reduced-density amorphous InGaZnO$_4$ (ρ = 4.75 g cm⁻³), Ga atom (bonded to 4 O; 3.15 Å from the defect) at interstitial H (charge +1; as a hydroxyl; nearest metals Ga at 2.4 Å, Zn at 2.6 Å, Ga at 3.2 Å, In at 3.2 Å and Ga at 3.4 Å) | LAK on r²SCAN geometries (remark: such values missed their lab check; a learned potential made the glass; includes a lasting rearrangement of the glass) | quadrupole coupling C_Q of ⁷¹Ga -8.1 MHz